| compound | case | functional | remark | log10 of the rate constant from the adsorbed state in s⁻¹ at 250 °C |
|---|---|---|---|---|
| amorphous SiO₂ with 4.1 OH/nm² | reaction O-H* + Ru(tmm)(CO)3 → O-Ru(CO)3(tmm·H)* (Ru(tmm)(CO)3 = tricarbonyl(trimethylenemethane)ruthenium) at a full inhibitor layer of CF3COOH (bound by CF3COOH + OH* → C2O2F3* + H2O; 3.4 per nm²), 1.45 nm² slab cell, gas phase at 10 Pa | transition-state theory on HSE06-D3(BJ)//r²SCAN+rVV10 | not checked against measurements; a higher saddle may lie on the way; from a constrained structure, not a true saddle; one patch of a glass that a learned potential made; the slab has a lower form; with estimated vibrations | -7.8 |